First-principles data

WC gives trigonal Na2TiN2 [P-3m1] (remark: doubtful: it includes the strain energy of another functional's geometry) a ΔH_f of -0.68 eV/atom.